Simulation summary

- Ta6CN5 (Amm2), (010) surface, 4.6 Å thin film: DFT-PBE work function Φ 4.43 eV
- WP, slab model of the (100) surface, approx. thickness 9 Å, Sb instead of the outermost P: DFT-PBE work function Φ 4.72 eV